Calculated properties

[transition-state theory on optB88-vdW//r²SCAN+rVV10] clean TiN(100), reaction Ru(tmm)(CO)3 → Ru(tmm)(CO)2* + CO* (Ru(tmm)(CO)3 = tricarbonyl(trimethylenemethane)ruthenium) at a full inhibitor layer of butylphosphonic acid (bound by BuPO3H2 → PC4H10O3* + ½ H2; 5.6 per nm²), 1.78 nm² supercell, gas pressure 10 Pa (remark: not checked against measurements; a surface atom is drawn up, over an unknown barrier; from a constrained structure, not a true saddle; its electronic state is in doubt; the final products' energy is unknown; with estimated vibrations): log10 of the net rate per site in s⁻¹, ignoring competing reactions (150 °C) = -123.3, log10 of the net rate per site in s⁻¹, ignoring competing reactions (250 °C) = -100.2, log10 of the net rate per site in s⁻¹, ignoring competing reactions (350 °C) = -84.5
[transition-state theory on r²SCAN+rVV10] bare W(110), reaction Mo(NtBu)2(NMe2)2 → Mo(NtBu)2(NMe2)* + NMe2* (Mo(NtBu)2(NMe2)2 = bis(tert-butylimido)bis(dimethylamido)molybdenum) at a full inhibitor layer of aniline (bound by aniline → C6H6N* + ½ H2; 2.0 per nm²), less one molecule per cell,, 1.48 nm² cell, gas at 10 Pa (remark: not checked against measurements; with estimated vibrations): log10 of the net rate per site in s⁻¹, ignoring competing reactions (150 °C) = 4.2, log10 of the net rate per site in s⁻¹, ignoring competing reactions (250 °C) = 4.1, log10 of the net rate per site in s⁻¹, ignoring competing reactions (350 °C) = 4.1
[transition-state theory on HSE06-D3(BJ)//r²SCAN+rVV10] NH2/NH-terminated amorphous Si3N4 (4.3 NH2/nm², 4.3 NH/nm²), reaction N-H* + Ru(tmm)(CO)3 → N-Ru(CO)3(tmm·H)* (Ru(tmm)(CO)3 = tricarbonyl(trimethylenemethane)ruthenium) at a full inhibitor layer of benzenethiol (bound by PhSH + NH2* → C6H5S* + NH3; 3.4 per nm²), less one molecule per cell,, 1.16 nm² supercell, gas pressure 10 Pa (remark: not checked against measurements; its edge-sharing tetrahedra may be unusually reactive; one patch of a glass that a learned potential made; the product can fall back, so it assumes a further step that takes 1 s; the slab has a lower form; with estimated vibrations): log10 of the net rate per site in s⁻¹, ignoring competing reactions (150 °C) = -16.3, log10 of the net rate per site in s⁻¹, ignoring competing reactions (250 °C) = -15.8, log10 of the net rate per site in s⁻¹, ignoring competing reactions (350 °C) = -15.4
[transition-state theory on rev-vdW-DF2//r²SCAN+rVV10] Ru(0001) (clean surface), reaction Ti(NMe2)4 → Ti(NMe2)3* + NMe2* (Ti(NMe2)4 = tetrakis(dimethylamido)titanium) at a full inhibitor layer of bis(dimethylamino)dimethylsilane (bound by SiMe2(NMe2)2 → SiC6H17N2* + ½ H2; 1.9 per nm²), less one molecule per cell,, 1.57 nm² supercell, gas pressure 10 Pa (remark: not checked against measurements; from a constrained structure, not a true saddle; the inhibitors move aside, over an unknown barrier; the product can fall back, so it assumes a further step that takes 1 s; the top may be a constrained point on the way into the layer; with estimated vibrations): log10 of the net rate per site in s⁻¹, ignoring competing reactions (150 °C) = -6.3, log10 of the net rate per site in s⁻¹, ignoring competing reactions (250 °C) = -6.8, log10 of the net rate per site in s⁻¹, ignoring competing reactions (350 °C) = -8.7
[transition-state theory on ωB97M-V//r²SCAN+rVV10] a-SiO2 (4.1 OH/nm²), reaction [C2H3O2]* + Ta(NMe2)5 → NMe2* + [C2H3O2]Ta(NMe2)4 (Ta(NMe2)5 = pentakis(dimethylamido)tantalum) at a full inhibitor layer of acetic acid (bound by AcOH + OH* → C2H3O2* + H2O; 3.4 per nm²), less one molecule per cell,, 1.45 nm² supercell, gas pressure 10 Pa (remark: not checked against measurements; an unconfirmed saddle; one patch of a glass that a learned potential made; the separated products may be too high; the slab has a lower form; with estimated vibrations): log10 of the net rate per site in s⁻¹, ignoring competing reactions (150 °C) = -8.2, log10 of the net rate per site in s⁻¹, ignoring competing reactions (250 °C) = -7.3, log10 of the net rate per site in s⁻¹, ignoring competing reactions (350 °C) = -6.6
[transition-state theory on ωB97M-V//r²SCAN+rVV10] a-Ta2O5 (4.7 OH/nm²), reaction [C2H5O]* + Ru(EtCp)2 → EtCp* + [C2H5O]Ru(EtCp) (Ru(EtCp)2 = bis(ethylcyclopentadienyl)ruthenium) at a full inhibitor layer of ethanol (bound by EtOH + OH* → C2H5O* + H2O; 4.7 per nm²), 1.27 nm² supercell, gas pressure 10 Pa (remark: not checked against measurements; from a constrained structure, not a true saddle; one patch of a glass that a learned potential made; the products lie above the transition state; the separated products may be too high; the slab has a lower form; with estimated vibrations): log10 of the net rate per site in s⁻¹, ignoring competing reactions (150 °C) = -28.1, log10 of the net rate per site in s⁻¹, ignoring competing reactions (250 °C) = -22.4, log10 of the net rate per site in s⁻¹, ignoring competing reactions (350 °C) = -19.0
[transition-state theory on HSE06-D3(BJ)//r²SCAN+rVV10] amorphous Al2O3 with 7.2 OH per nm², reaction [C6H13S]* + MoCl5 → Cl* + [C6H13S]MoCl4 at a full inhibitor layer of hexanethiol (bound by HexSH + OH* → C6H13S* + H2O; 4.5 per nm²), less one molecule per cell,, 1.11 nm² cell, gas at 10 Pa (remark: not checked against measurements; a higher saddle may lie on the way; from a constrained structure, not a true saddle; in the adsorbed product the ligand only bridges to the surface; one patch of a glass that a learned potential made; the products lie above the transition state; the separated products may be too high; the slab has a lower form; the top may be a constrained point on the way into the layer; with estimated vibrations): log10 of the net rate per site in s⁻¹, ignoring competing reactions (250 °C) = 3.9, log10 of the net rate per site in s⁻¹, ignoring competing reactions (400 °C) = 2.8, log10 of the net rate per site in s⁻¹, ignoring competing reactions (550 °C) = 1.9
[transition-state theory on rev-vdW-DF2//r²SCAN+rVV10] clean RuO2(110), reaction aniline → NHPh* + H* (by N-H scission), 1.18 nm² supercell, gas pressure 10 Pa (remark: this method missed its lab check on sticking probabilities; its electronic state is in doubt; r2SCAN+rVV10's magnetism here may be an artefact; the product can fall back, so it assumes a further step that takes 1 s): log10 of the net rate per site in s⁻¹, ignoring competing reactions (150 °C) = -0.4, log10 of the net rate per site in s⁻¹, ignoring competing reactions (250 °C) = -0.3, log10 of the net rate per site in s⁻¹, ignoring competing reactions (350 °C) = -0.2, log10 of the net rate per site in s⁻¹, ignoring competing reactions (450 °C) = -0.2